Calculated properties

Calculations on phosgenite-type Pb₂(CO₃)Br₂ with r²SCAN shifted to the HSE06 gap + spin-orbit coupling yield a refractive index at 589 nm (E ⊥ c) of 2.40 and a n_c(589 nm) of 2.33.
With r²SCAN+rVV10 shifted to the HSE06 gap, we obtain for W₃MoTe₂Se₆ [P-6m2, no. 187] a refractive index at 589 nm (E ⊥ c) of 4.50 and a n_c(589 nm) of 3.51.